AlH(CH3)2* decomposition to Al(CH3)2* + H* over Al/Rh-terminated RhAl(110) with 15.8 atoms/nm² of predeposited rhodium, cell cross-section 1.01 nm^2 by optB88-vdW//rev-vdW-DF2 (remark: the same calculation in rev-vdW-DF2 missed its lab check on clean surfaces' barriers; an adsorbed state may be short-lived; the top lies below the separated reactants or products) → Ea,rev (from separately adsorbed products) -0.10 eV
reaction SiH3Cl* → SiH3* + Cl* on Ni-terminated δ-Ni2Si(100) (axes b < a < c) precovered with 2.9 PF3 per nm², cell cross-section 1.05 nm^2 by RPBE//rev-vdW-DF2 (remark: the layer rearranges into a higher form than its reference, and a lower one may exist; the barrier may be too high, as the path starts above the reactants' lowest state) → Ea,rev (from separately adsorbed products) 1.04 eV
reaction of adsorbed CH3OH with adsorbed F to give adsorbed CH3O and adsorbed HF on Ru(0001) pre-covered with 11.8 F atoms per nm², cell cross-section 1.02 nm^2 by r2SCAN+rVV10//rev-vdW-DF2 (remark: the same calculation in rev-vdW-DF2 missed its lab check on clean surfaces' barriers; an adsorbed state may be short-lived; only an estimate, as no saddle converged) → Ea,rev (from separately adsorbed products) 1.22 eV
the reaction H2* → 2 H* on Ir(111) precovered with 5.8 N per nm², 1.03 nm² cell by r2SCAN+rVV10//rev-vdW-DF2 (remark: the same calculation in rev-vdW-DF2 missed its lab check on clean surfaces' barriers; the saddle is mainly another motion than the bond's breaking; the top lies below the separated reactants or products) → Ea,rev (from separately adsorbed products) 1.06 eV, apparent activation energy relative to the gas-phase reactant -0.12 eV